First-principles data

Q: What does hybrid DFT (HSE06) give for BiScAl2O6 (I-42m)?
A: The calculated electronic band gap is 3.76 eV.